Calculated properties

Hf4CoAu in P4/mmm; r2SCAN + SOC; orbital magnetic moment of cobalt with spins along c 0.061 Bohr magnetons; local orbital moment on Co for spin quantisation along the a axis 0.066 Bohr magnetons
C8H32Mg2N2O24 in P-1; r2SCAN+rVV10; Mg quadrupolar coupling constant CQ (absolute value) 1.87 MHz; frequency of the uppermost Mg NQR line 0.558 MHz